Computed values

BaTiO$_{3}$ (perovskite, 8 f.u.) with H interstitial (×2) and Ba vacancy (×1) defects, lowest-energy configuration found, zero stress, space group P1, pseudocubic axes with a ≤ b ≤ c | LDA (remark: the same calculation in r2SCAN+rVV10 missed its lab check; the cell is polar, so this may be a frozen ferroelectric's response) | soft-mode share of the ionic permittivity along b 0.27 | soft-mode share of the ionic permittivity along c 0.16